Compound  Symmetry  Case  Functional  Remark  Result
gas-phase ion-pair formation e⁻ + BH2(NHtBu) → BH(NHtBu)⁺ + H⁻ + e⁻  -  -  CCSD(T)//ωB97X-D3(BJ)  not checked against measurements  0 K thermochemical threshold energy 10.00 eV
bare Ru(0001) versus amorphous InGaZnO4 with 6.9 OH per nm²  -  initial uptake of bis(ethylcyclopentadienyl)ruthenium after the inhibitor (dimethylamino)trimethylsilane (100 Pa; a layer with a one-molecule gap in each cell wherever it stays), precursor at 10 Pa  transition-state theory on rev-vdW-DF2//r2SCAN+rVV10 (no better than guessing on published processes)  this method missed its lab check on sticking probabilities; first steps on ideal surfaces, not a film's selectivity; one patch of a glass that a learned potential made; the slab has a lower form; this approach missed its lab check on selectivity; uptake on InGaZnO4 may be too low; uptake on Ru(0001) may be too high  log10 of the relative uptake rate on Ru(0001) versus InGaZnO4 at 150 °C 48.3; log10 of the relative uptake rate on Ru(0001) versus InGaZnO4 at 250 °C 40.1; log10 of the relative uptake rate on Ru(0001) versus InGaZnO4 at 350 °C 34.6
Si(111) with one F on each top Si atom  -  etch step (*Si)3SiF + H(g) → (*Si)2SiHF + *Si• (H• breaking the Si-Si back bond), A = 1.15 nm² per surface cell  r2SCAN+rVV10  the saddle may be that of another motion  Si-H separation at the saddle point (bond formed in the reaction) 3.43 Å; Si···Si separation in the transition state, a bond that is broken 2.34 Å; minimum possible magnitude of the TS imaginary frequency 98 cm-1
the reaction CH3NH2* → CH3* + NH2* on Si-terminated NiSi2(111)  -  -  optB88-vdW//rev-vdW-DF2  the same calculation in rev-vdW-DF2 missed its lab check  activation barrier relative to the adsorbed reactant 1.70 eV; transition-state energy referenced to the vapor-phase reactant 0.63 eV
gas-phase dissociative electron attachment e⁻ + SnMe2(CF3) → SnMe2 + CF3⁻  -  -  B2GP-PLYP-D3(BJ)//ωB97X-D3(BJ)  not checked against measurements  0 K thermochemical threshold energy -0.02 eV
NMe2Pr adsorbed on hydroxylated α-Al2O3(0001), with 15.3 bridging OH per nm²  -  coverage 0.73 per nm², intact  RPBE-D3//r2SCAN+rVV10  not checked against measurements  E_ads (negative for stable adsorption) -0.84 eV
fcc Ir  Fm-3m  diffusion of the Ge_Ir-Vac_Ir complex, path: the lowest for long-range travel  r²SCAN  the same calculation in PBEsol missed its lab check  pressure derivative of the migration barrier, dE_m/dP 2.8 Å3; lowest slope of migration energy vs. tensile biaxial strain in the (111) plane among hop orientations -169 meV/%; rate of change of the diffusion barrier with equibiaxial tensile strain in the (111) plane, highest value over orientations -34 meV/%; (∂Em/∂ε)_min over orientations, uniaxial stress along [100], tension positive -120 meV/%; (∂Em/∂ε)_max over orientations, uniaxial stress along [100], tension positive 17 meV/%
SiCl2CH3 adsorbed on Sc/Si-terminated ScSi(010) (axes c < a < b)  -  -  rev-vdW-DF2  the program warned about an electronic state; some starts fell apart, so it may be short-lived  q_ads (Bader) -0.89 e; Δφ on adsorption at 1.16 nm² per adsorbate 0.41 eV; maximum harmonic vibrational wavenumber of the adsorbate 3026 cm-1
P2Ru2Y  I4/mmm  relaxed using the r2SCAN functional  HSE06 + Boltzmann transport with a constant relaxation time  the same calculation in r2SCAN missed its lab check on Hall coefficients for a constant mean free path  low-field ordinary Hall constant at 295 K for a field applied along the a direction (positive if hole-like) 4.87 ×10⁻¹⁰ m³/C; normal Hall coefficient at 295 K in a weak magnetic field parallel to c (negative for n-type conduction) 2.12 ×10⁻¹⁰ m³/C; direction-averaged ordinary low-field Hall coefficient RH at 295 K (negative for electrons) 3.95 ×10⁻¹⁰ m³/C
Al0.67Sc0.33N in the flat-layer P6_3/mmc-type hexagonal structure (planarity imposed), 16.7% of cation sites occupied by Ga  -  epitaxially strained to the (0001) plane of the wurtzite phase at -3% biaxial strain, single Al24Sc16Ga8N48 SQS  PBEsol  not checked against measurements  unit-cell edge length a 3.175 Å; lattice constant c 4.761 Å
bare monoclinic ZrO2(-111)  -  ligand transfer O* + NbCl5 → O-NbCl4* + Cl*, which hands Cl to a top Zr atom (originally bonded to 6 O), 1.33 nm² cell  transition-state theory on HSE06-D3(BJ)//r2SCAN+rVV10  not checked against measurements; a higher saddle may lie on the way  log10 k (k in s⁻¹) at 150 °C, starting from the adsorbed state 8.4; log10 k (k in s⁻¹) at 250 °C, starting from the adsorbed state 9.2; log10 k (k in s⁻¹) at 350 °C, starting from the adsorbed state 9.7
Si3Ti5  P63/mcm  molybdenum dopant on a silicon site, chemical potentials bounded by the elemental phases or spontaneous vacancy formation, competing compounds not considered  optB86b-vdW on r2SCAN geometries  not checked against measurements  solution energy of Mo under Ti-rich conditions, relative to bulk Mo 0.92 eV; solution energy of Mo under Si-rich conditions, relative to bulk Mo 2.99 eV
wurtzite AlN  P63mc  P on N's site, neutral, 1e20 defects/cm³, averaged over directions  r2SCAN + T-matrix and Boltzmann transport  this method missed its lab check  lattice contribution to thermal conductivity at 300 K including boundary scattering with Lb = 20 nm 29.5 W/(m K); lattice contribution to thermal conductivity at 300 K including boundary scattering with Lb = 100 nm 63.2 W/(m K); lattice contribution to thermal conductivity at 300 K including boundary scattering with Lb = 1000 nm 113 W/(m K)
HgPt2Se3  P-3m1  r2SCAN structure  PBEsol  -  vF (Fermi-surface average) 4.99 ×10⁵ m/s
the aqueous cleavage of the Si-N bond of Si(NH2)(OH)2-NH2 (a cluster model of silicon nitride) by OH⁻  -  3 further explicit waters, etchant at 1 mol/L, associative path  r2SCAN-D4/SMD//B3LYP-D4  this method missed its lab check; the change with temperature is unreliable; ωB97M-V's Si-N barriers are far below those from measured etch rates  lg(k/s⁻¹) per bond from Eyring theory at 80 °C and c(etchant) = 1 mol/L 4.7
gas-phase reaction Ga(iPr)3 → Ga(iPr)2 + iPr  -  -  a collision-limit estimate on ωB97M-V//PBE0-D3(BJ)  not checked against measurements  upper bound on log10(k∞/s⁻¹) at 200 °C -9.2; upper bound on log10(k∞/s⁻¹) at 300 °C -4.0; upper bound on log10(k∞/s⁻¹) at 400 °C -0.3